Calculated properties

hexagonal La2O3, Ge_La–N_O, charge +3, spin 1/2, on the O site with 4 La at a mean 2.39 Å, about C1 symmetry, nucleus: La with 7 O at 2.39 to 2.75 Å, 5.37 Å from the atom with the most spin
functional: HSE06 hybrid DFT
remark: the isotropic part lacks core polarization
¹³⁹La isotropic hyperfine coupling constant: 5.78 MHz
b(¹³⁹La) (A∥ = a_iso + 2b): 1.57 MHz